Calculated properties

BaSrCa2O4 [P4/mmm] by rigid-ion Morse (force field) → volume per atom 16 Å³ per atom
Ag2AuIn [P4/mmm] by HISS → volume per atom 18 Å³ per atom
SnSiO4 [I-4], at 5 GPa by GGA-PBEsol → volume per atom 14 Å³ per atom
NiCu3Mg2 [P-3m1] by HSE06 hybrid DFT → volume per atom 14 Å³ per atom
VTiCN [R3m], at 7.5 GPa by r2SCAN meta-GGA → volume per atom 9 Å³ per atom
SrLaGa4 [I-4m2] by PET-MAD-S 1.6 (machine-learned potential) → volume per atom 24 Å³ per atom
ScFeGa5 [P4/mmm] by vdW-DF-cx → volume per atom 16 Å³ per atom
IrAu3 [I4/mmm] by SOGGA → volume per atom 16 Å³ per atom